DFT results

Mg-doped rock-salt BaO (2 Mg replacing Ba in 16 formula units), SG Cm, 1 SQS cell, unstressed / r²SCAN+rVV10 (remark: not checked against measurements) / effective coordination number of Ba 5.7 / largest displacement of Ba from its ideal site 0.29 Å / largest displacement of O from its ideal site 0.38 Å